Computed values

According to HSE06 on r2SCAN geometries, an In atom (bonded to 5 O; 3.07 Å from the defect) at interstitial H (charge -1; as a hydroxyl; nearest metals Zn at 2.4 Å, In at 2.4 Å, In at 2.8 Å, Zn at 3.0 Å and In at 3.0 Å) in amorphous oxide of In and Zn in the atomic ratio 1:2 (remark: such values missed their lab check, which had only other elements; a learned potential made the glass; it may ionize in a larger cell; metals trap two of the electrons, and in HSE06 such forms are almost never as stable as charge +1) has a quadrupole coupling C_Q of ¹¹⁵In of -83 MHz.

According to LAK on r2SCAN geometries, an In atom (bonded to 6 O at 2.09 to 2.19 Å) in melt-quenched amorphous InGaZnO4 (quench rate 270 K/ps) (quenched sample no. 7, free of defects) (remark: such values missed their lab check, which had only other elements; a learned potential made the glass; the sign means little, as η is near 1) has a quadrupole coupling C_Q of ¹¹⁵In of 138 MHz.

According to r2SCAN meta-GGA, an In atom (bonded to 6 O at 2.09 to 2.51 Å) in a-In–Ga–Zn–O with cation ratio In:Ga:Zn = 4:2:3 (quenched sample no. 1, free of defects) (remark: such values missed their lab check, which had only other elements; a learned potential made the glass) has a quadrupole coupling C_Q of ¹¹⁵In of -237 MHz and a field-gradient asymmetry η of 0.56.

At the LAK on r2SCAN geometries level, an In atom (bonded to 6 O; 3.98 Å from the defect) at an O vacancy holding one H (charge -1; as H on metal; the missing O was bonded to 2 In and 1 Ga; nearest metals In at 1.7 Å, In at 1.8 Å, In at 2.1 Å, In at 3.0 Å and In at 3.6 Å) in a-In–Ga–Zn–O with cation ratio In:Ga:Zn = 4:1:1 (remark: such values missed their lab check, which had only other elements; a learned potential made the glass; it may ionize in a larger cell; metals trap two of the electrons, and in HSE06 such forms are almost never as stable as charge +1) shows a quadrupole coupling C_Q of ¹¹⁵In of 165 MHz.

According to HSE06 on r2SCAN geometries, an In atom (bonded to 5 O at 2.10 to 2.28 Å) in a-In–Ga–Zn–O with cation ratio In:Ga:Zn = 3:1:2 (quenched sample no. 5, free of defects) (remark: such values missed their lab check, which had only other elements; a learned potential made the glass) has a quadrupole coupling C_Q of ¹¹⁵In of -138 MHz.

According to HSE06 on r2SCAN geometries, an In atom (bonded to 4 O at 2.02 to 2.13 Å) in a-In–Ga–Zn–O with cation ratio In:Ga:Zn = 1:3:6 (quenched sample no. 1, free of defects) (remark: such values missed their lab check, which had only other elements; a learned potential made the glass) has a quadrupole coupling C_Q of ¹¹⁵In of -243 MHz.

According to HSE06 on r2SCAN geometries, an In atom (bonded to 5 O; 2.84 Å from the defect) at interstitial H (charge -1; as H on metal; nearest metals Zn at 1.6 Å, In at 2.1 Å, Ga at 2.7 Å, In at 2.8 Å and In at 3.3 Å) in a-In–Ga–Zn–O with cation ratio In:Ga:Zn = 2:2:1 (remark: such values missed their lab check, which had only other elements; a learned potential made the glass; usually not the lowest form at this charge; includes a lasting rearrangement of the glass) has a quadrupole coupling C_Q of ¹¹⁵In of -238 MHz.

At the LAK on r2SCAN geometries level, an In atom (bonded to 5 O; to 6 O without the defect; 3.67 Å from the defect) at an O vacancy (charge +2; the missing O was bonded to 1 In and 2 Zn; nearest metals Zn at 2.2 Å, Zn at 2.3 Å, In at 2.4 Å, Zn at 3.1 Å and In at 3.1 Å) in a-In–Ga–Zn–O with cation ratio In:Ga:Zn = 2:1:3 (remark: such values missed their lab check, which had only other elements; a learned potential made the glass) shows a quadrupole coupling C_Q of ¹¹⁵In of -165 MHz.

According to HSE06 on r2SCAN geometries, an In atom (bonded to 5 O; 3.18 Å from the defect) at an O vacancy (charge +2; the missing O was bonded to 3 In; nearest metals In at 2.2 Å, In at 2.4 Å, In at 2.6 Å, In at 3.2 Å and In at 3.6 Å) in amorphous In2O3 (remark: such values missed their lab check, which had only other elements; a learned potential made the glass) has a quadrupole coupling C_Q of ¹¹⁵In of 285 MHz.

At the r2SCAN meta-GGA level, an In atom (bonded to 6 O; to 7 O without the defect; 2.89 Å from the defect) at interstitial H (charge -1; as a hydroxyl; nearest metals In at 2.4 Å, In at 2.5 Å, Ga at 2.8 Å, In at 2.9 Å and In at 3.0 Å) in amorphous oxide of In and Ga in the atomic ratio 1:1 (remark: such values missed their lab check, which had only other elements; a learned potential made the glass; it may ionize in a larger cell; metals trap two of the electrons, and in HSE06 such forms are almost never as stable as charge +1; includes a lasting rearrangement of the glass) shows a quadrupole coupling C_Q of ¹¹⁵In of 97 MHz and a field-gradient asymmetry η of 0.31.

According to LAK on r2SCAN geometries, an In atom (bonded to 5 O at 2.07 to 2.17 Å) in a-In–Ga–Zn–O with cation ratio In:Ga:Zn = 3:2:1 (quenched sample no. 2, free of defects) (remark: such values missed their lab check, which had only other elements; a learned potential made the glass) has a quadrupole coupling C_Q of ¹¹⁵In of 193 MHz.

According to r2SCAN meta-GGA, an In atom (bonded to 6 O at 2.06 to 2.30 Å) in a-In–Ga–Zn–O with cation ratio In:Ga:Zn = 3:1:1 (quenched sample no. 2, free of defects) (remark: such values missed their lab check, which had only other elements; a learned potential made the glass; the sign means little, as η is near 1) has a quadrupole coupling C_Q of ¹¹⁵In of 194 MHz and a field-gradient asymmetry η of 0.94.

According to LAK on r2SCAN geometries, an In atom (bonded to 5 O; to 6 O without the defect; 2.07 Å from the defect) at an O vacancy (charge +2; the missing O was bonded to 4 In; nearest metals In at 2.0 Å, In at 2.1 Å, In at 2.3 Å, In at 2.6 Å and In at 3.4 Å) in amorphous oxide of In and Zn in the atomic ratio 2:1 (remark: such values missed their lab check, which had only other elements; a learned potential made the glass) has a quadrupole coupling C_Q of ¹¹⁵In of -309 MHz.

At the LAK on r2SCAN geometries level, an In atom (bonded to 4 O; 3.50 Å from the defect) at interstitial H (charge -1; as H on metal; nearest metals In at 1.9 Å, In at 1.9 Å, In at 2.9 Å, Zn at 3.3 Å and Ga at 3.4 Å) in a-In–Ga–Zn–O with cation ratio In:Ga:Zn = 2:1:1 (remark: such values missed their lab check, which had only other elements; a learned potential made the glass; usually not the lowest form at this charge) shows a quadrupole coupling C_Q of ¹¹⁵In of -309 MHz.

At the LAK on r2SCAN geometries level, an In atom (bonded to 6 O; 3.69 Å from the defect) at interstitial H (charge +1; as a hydroxyl; nearest metals Ga at 2.5 Å, Ga at 2.5 Å, Ga at 2.7 Å, Ga at 2.7 Å and Ga at 2.8 Å) in amorphous In-Ga-Zn oxide (In:Ga:Zn = 1:4:1) (remark: such values missed their lab check, which had only other elements; a learned potential made the glass) shows a quadrupole coupling C_Q of ¹¹⁵In of 241 MHz.

At the HSE06 on r2SCAN geometries level, an In atom (bonded to 6 O; 3.63 Å from the defect) at an O vacancy (charge 0; the missing O was bonded to 1 Ga and 2 Zn; nearest metals Ga at 1.6 Å, Zn at 1.7 Å, Zn at 1.7 Å, Zn at 3.0 Å and Zn at 3.2 Å) in a-In–Ga–Zn–O with cation ratio In:Ga:Zn = 5:1:3 (remark: such values missed their lab check, which had only other elements; a learned potential made the glass) shows a quadrupole coupling C_Q of ¹¹⁵In of 259 MHz.